{"formula": "Ba3Ag2Bi4", "sg": "C2/m", "xc": "PBEsol", "average Bi-site bond length (3 nearest neighbors) [Å]": 2.971}
{"formula": "LaBiH2I4", "sg": "C2/m", "xc": "rVV10", "average Bi-site bond length (3 nearest neighbors) [Å]": 2.380}
{"formula": "LuBiH2O2S2", "sg": "Pm", "xc": "HSE06", "average Bi-site bond length (3 nearest neighbors) [Å]": 2.551}